Simulation summary

| Formula | Case | Functional | Remark | Reacting Hf-N distance at the transition state (shorter of two) [Å] | Reacting Hf-N distance at the transition state (longer of two) [Å] | Reacting N-Ru distance at the transition state [Å] |
|---|---|---|---|---|---|---|
| bare ruthenium(0001) | reaction [C3H8N]* + HfCp(NMe2)3 → NMe2* + [C3H8N]Hf(C5H5)(NMe2)2* (HfCp(NMe2)3 = (cyclopentadienyl)tris(dimethylamido)hafnium) at a full inhibitor layer of trimethylamine (bound by NMe3 → C3H8N* + ½ H2; 3.2 per nm²), 1.57 nm² cell | r2SCAN+rVV10 | an unconfirmed saddle | 2.35 | 2.64 | 2.63 |